DFT results

Task: estimate the DFT-HSE06 result for monoclinic BiLaO₄ (P2/c, #13).
Answer: computed energy gap 2.34 eV

Task: estimate the DFT-HSE06 result for triclinic MoTaO₄ (P1̄, #2).
Answer: computed min. direct gap 2.48 eV and calculated density 7.11 g/cm^3

Q: What does r2SCAN+rVV10 give for Cs2CuTaSe4 (P1)?
A: The bulk modulus is 15 GPa.

Q: What does DFT-r2SCAN give for a (221)-oriented surface of AuCu3-type Sn₃Gd?
A: The electron work function is 3.86 eV.

Q: What does r2SCAN+rVV10 give for tetragonal In₂Se₂S (I4₁/amd, #141)?
A: The volume per atom is 26.6 Å³/atom.

Task: estimate the DFT-r2SCAN result for hexagonal Ti₁₂Li₆CsB₃₂ (P6/mmm, #191).
Answer: heat of formation -0.82 eV per atom

Q: What does DFT-r2SCAN give for a (110)-oriented surface of triclinic AuGd₃O₆ (P1̄, #2)?
A: The ionization energy is 5.91 eV.

Task: estimate the DFT-r2SCAN result for Sc6Hf2N7 (P-3m1).
Answer: net spin moment 0.00 Bohr magnetons per atom

Q: What does DFT-r2SCAN give for trigonal Pa₂Th₂O₉ (P3̄m1, #164)?
A: The calculated density is 9.70 g/cm^3, the energy relative to competing phases is 7 meV atom⁻¹ and the cohesion energy is 7.86 eV per atom.

Q: What does r2SCAN+rVV10 give for RbBa2BiO (P4/mmm) (remark: with spin-orbit coupling)?
A: The energy relative to competing phases is 42 meV atom⁻¹.

Task: estimate the DFT-r2SCAN result for orthorhombic V₁₂Ta₄Ge₃C₁₂As₃ (Pmm2, #25).
Answer: heat of formation -0.51 eV per atom

Q: What does r2SCAN+rVV10 give for a (101̄8)-oriented surface of trigonal ordered Ga₂Ge₀.₅Si₀.₅Te₂ (P3m1, #156) (remark: may be polar)?
A: The surface energy σ is 0.57 J m-2.